First-principles data

HSE06 run on monoclinic (P21/c) Hf0.5Zr0.5O2 with Y on 3.12% of the cation sites, Sc on 3.12% of the cation sites and compensating vacancies on 1.56% of the O sites, stress-free, one quasi-random Hf15Zr15YScO63 cell (remark: not checked against measurements) finished: shortest edge of the pseudocubic cell = 5.153 Å, middle edge of the pseudocubic cell = 5.194 Å, longest edge of the pseudocubic cell = 5.312 Å
r²SCAN+rVV10 run on Hf-doped rutile TiO₂ (1 Hf replacing Ti in 8 formula units), coherent (110) epilayer on RuO₂ substrate, SG Cm, ideal rutile crystal axes (a ≤ b) (remark: not checked against measurements; for one orientation of the dopants; its symmetry isn't settled) finished: lattice constant a = 4.520 Å, lattice constant b = 4.520 Å, lattice constant c = 3.106 Å, volume per formula unit = 31.73 Å³, largest deviation of a cell angle from 90° = 0.9 degrees
r2SCAN run on amorphous In-Zn-O with In:Zn = 1:1, Zn atom (bonded to 5 O; to 4 O without the defect; 2.14 Å from the defect) at interstitial H (charge -1; as a hydroxyl; nearest metals Zn at 2.2 Å, Zn at 2.4 Å, In at 2.6 Å, In at 2.6 Å and In at 2.7 Å) (remark: such values missed their lab check; a learned potential made the glass; metals trap two of the electrons, and in HSE06 such forms are almost never as stable as charge +1; includes a lasting rearrangement of the glass) finished: quadrupole coupling C_Q of ⁶⁷Zn = 15.1 MHz, field-gradient asymmetry η = 0.37
PBE0-D3(BJ)/SMD//B3LYP-D4 with no outer waters run on aqueous equilibrium [Ti(H2O)7]⁴⁺ + F⁻ ⇌ [TiF(H2O)5]³⁺ + 2 H2O (remark: the same calculation in ωB97M-V/SMD missed its lab check; the method's mean absolute error on like measurements is 8.8 log units) finished: log10 of the binding constant at 25 °C = 37.5
RPBE//rev-vdW-DF2 run on the reaction cyclo[CH(O)CHCHCHCH]* → (Cp)* + O* on Ir(211) finished: activation barrier from the adsorbed reactant = 1.40 eV
transition-state theory on HSE06-D3(BJ)//r²SCAN+rVV10 with a ωB97M-V cluster correction run on β-Si3N4(0001) with 6.0 NH2 and 6.0 NH per nm², etch step (*N)2(*NH)GeF + H2O(g) → (*N)2GeF(OH)···*NH2 (H2O adding across the Ge-N back bond (to *NH); Ge in place of the reacting Si atom), 1.50 nm² cell (remark: r2SCAN+rVV10 missed its lab check on barriers) finished: log10 of the rate of crossing the barrier in s⁻¹ (from the gas at 1 Torr, per free site, 25 °C) = -16.0, log10 of the rate of crossing the barrier in s⁻¹ (from the gas at 1 Torr, per free site, 250 °C) = -8.5, log10 of the rate of crossing the barrier in s⁻¹ (from the gas at 1 Torr, per free site, 600 °C) = -4.3, log10 of the rate constant of crossing the barrier in s⁻¹ (from the adsorbed state, 25 °C) = -12.9, log10 of the rate constant of crossing the barrier in s⁻¹ (from the adsorbed state, 250 °C) = -2.7, log10 of the rate constant of crossing the barrier in s⁻¹ (from the adsorbed state, 600 °C) = 2.7
r2SCAN run on amorphous InGaZnO4 (cooled at 3 K/ps), O atom (bonded to 1 In, 1 Ga and 2 Zn at 1.94 to 2.15 Å), defect-free, quenched sample 3 (remark: such values missed their lab check; a learned potential made the glass) finished: quadrupole coupling C_Q of ¹⁷O = 2.83 MHz, field-gradient asymmetry η = 0.15
r²SCAN+rVV10 run on Cl-terminated Si(100)-(2×1) (one Cl per dimer atom), etch step (*Si)2(*SiCl)Si• + HF(g) → (*Si)2(*SiCl)SiF + H(g) (the dangling bond taking F from HF), periodic slab with a lateral area of 1.18 nm² finished: zero-point correction to the reaction energy (from the separated reactants to the separated products) = -0.17 eV
r²SCAN-D4/SMD//B3LYP-D4 run on reaction of NH₂OH, via its O atom, with the TiO₂ cluster model Ti(OH)₃-OTi(OH)₃ that breaks the Ti–O bond in aqueous solution, 3 additional explicit water molecules, 1 M etchant, direct pathway without adduct formation (remark: this method missed its lab check; includes the metal's uptake of water; the metal may hold too few waters; forms with a further bridge, which can be much lower, were left out) finished: Gibbs energy of the reactant complex relative to the separated reactants (25 °C) = -10.8 kJ/mol, Gibbs energy of the product complex relative to the separated reactants (25 °C) = 26.3 kJ/mol
B2GP-PLYP-D3(BJ)//ωB97X-D3(BJ) run on gaseous Al(CF3), name: (trifluoromethyl)aluminium finished: vertical ionization energy = 8.97 eV, adiabatic ionization energy = 8.63 eV
a mean-field microkinetic model on r²SCAN+rVV10//rev-vdW-DF2 (worse than guessing on published processes) run on ABC-type thermal Ru ALD on Ru(0001) (A = RuCp(CO)2Me, B = CH₃CH₂I, C = H₂), doses: 10 Pa for 2 s then 100 Pa for 10 s then 100 Pa for 10 s, with 5 s purges (remark: this model missed its lab check; the model has no sink for the precursor's carbon, so any that stays limits growth; no growth of Ru, with solid C favoured; that may be false, as this functional puts deposition too far uphill; not yet steady) finished: net Ru growth per cycle (100 °C) = 0.0080 atoms/nm²
HSE06 on r²SCAN geometries run on amorphous In-Ga-O with In:Ga = 1:1, nearest metal to an H on metal at an O vacancy holding two H (charge +2) (remark: such values missed their lab check; a learned potential made the glass; some sites aren't minima in HSE06) finished: size of the quadrupole coupling C_Q of ⁷¹Ga (mean over 4 sites where that is Ga) = 20.4 MHz, size of the quadrupole coupling C_Q of ⁷¹Ga (lowest of 4 sites where that is Ga) = 14.2 MHz, size of the quadrupole coupling C_Q of ⁷¹Ga (highest of 4 sites where that is Ga) = 25.6 MHz, scatter (1σ) of the size of the quadrupole coupling C_Q of ⁷¹Ga (over 4 sites where that is Ga) = 6.0 MHz
HSE06 at r²SCAN's lattice run on 4H-silicon carbide, native C interstitial complexed with a native C interstitial, 4H polytype, charge +2, Cs symmetry, local vibrational mode: the 3rd highest of 4 finished: harmonic wavenumber = 1126 cm-1
r²SCAN+rVV10 run on α-cristobalite SiO2(101) with 4.9 Si-H per nm², reaction HfCl4 → HfCl3* + Cl* (opening one of the surface's Si-O bonds), 1.63 nm² cell finished: Bader charge of the reacting Si atom at the transition state = 3.21 e, Bader charge of the reacting O atom at the transition state = -1.57 e, Bader charge of the reacting Hf atom at the transition state = 2.44 e, Bader charge of the reacting Cl atom at the transition state = -0.77 e
HSE06 ΔSCF on r²SCAN+rVV10 geometries run on Al₂O₃ (amorphous, 7.2 surface F per nm²), O atom (bonded to C, and to Al of the surface) of intact adsorbed HCOOH, 0.90 nm⁻² coverage (remark: not checked against measurements; one small patch, and a learned potential made the glass; the surface is metastable, as it has a lower form) finished: core-level O 1s binding-energy shift (relative to O bonded to C in gaseous HCOOH) = 1.62 eV
harmonic transition-state theory on rev-vdW-DF2 run on AlHI₂* dissociation to AlHI* + I* on the RhAl(110) surface exposing both Al and Rh (remark: this method missed its lab check on barriers) finished: log10 of the reaction probability per collision from the gas (300 °C) = 0.0
r²SCAN+rVV10//rev-vdW-DF2 in VASP run on B2 NiAl (Pm-3m) finished: energy of formation = -0.7 eV/atom; vs experiment: formation enthalpy -118 kJ/mol (β′, 298 K)
LAK on r²SCAN geometries run on In-Ga-Zn oxide (amorphous, 10:1:1 metal atomic ratio), In atom (bonded to 6 O; 3.52 Å from the defect) at an O vacancy (charge 0; the missing O was bonded to 3 In; nearest metals In at 1.9 Å, In at 2.0 Å, In at 2.3 Å, In at 3.5 Å and In at 3.8 Å) (remark: such values missed their lab check, which had only other elements; a learned potential made the glass; it may ionize in a larger cell) finished: quadrupole coupling C_Q of ¹¹⁵In = -64 MHz
binary-encounter-Bethe (BEB) theory on Hartree-Fock orbitals with an ωB97M-V threshold run on gaseous TaH3, name: tantalum trihydride (remark: not checked against measurements; Hartree-Fock's electronic state may differ from DFT's) finished: peak total electron-impact ionization cross section = 7.29 Å², electron energy at the peak of the ionization cross section = 58 eV
optB88-vdW//rev-vdW-DF2 run on the reaction H2O* → OH* + H* on Al-terminated RuAl(100) (remark: not checked against measurements) finished: reaction energy (each species adsorbed separately) = -1.12 eV
LC-ωPBE + transition-state theory with a kT/h prefactor run on silicon dangling bond back-bonded to three carbon atoms near the interface of SiO₂ on the polar basal faces of 4H-SiC (model #2), 0.7 Å into the 4H-SiC from interface 1, the Si face, (0001), of 4H-SiC against SiO2, total charge 0, reaction: Si• + H2 → Si-H + H (remark: one path at one site in one model; the same calculation in HSE06 missed its lab check) finished: log10 of the zero-point-corrected forward rate per second (at 125 °C) = 7.7, log10 of the zero-point-corrected forward rate per second (at 400 °C) = 10.1
r²SCAN+rVV10 run on polar orthorhombic (Pca21) HfO2 with Al on 6.25% of the cation sites and compensating vacancies on 1.56% of the O sites, (111) film at -1% biaxial strain, one quasi-random Hf30Al2O63 cell, uniform polarization reversal with oxygen crossing the cation planes, through Pbcm (remark: this method missed its lab check; real films switch at far lower fields) finished: intrinsic coercive field from the path's steepest slope (forward) = 19.1 MV/cm, intrinsic coercive field from the path's steepest slope (backward) = 16.0 MV/cm
LDA on r²SCAN+rVV10 geometries run on free-standing (011) slab of monoclinic (P21/c) HfO₂ with 8 cation layers, with 3 NH in place of 3 O per face in a 37 Å² surface unit cell (remark: not checked against measurements; sensitive to the arrangement of H) finished: magnitude of the difference between its faces' vacuum levels = 0.01 eV
RPBE//r²SCAN+rVV10 run on SnF4(001), ligand transfer F* + SiCl4 → Cl* + SiFCl3, which hands Cl to a top Sn atom (originally bonded to 6 F), 1.65 nm² cell (remark: r2SCAN+rVV10 missed its lab check on barriers) finished: activation barrier (from the adsorbed state) = 1.32 eV, transition-state energy (relative to the separated reactants) = 1.74 eV, reverse barrier (from the adsorbed products) = 2.12 eV, overall barrier (largest rise from any state to a later one, desorption included) = 1.74 eV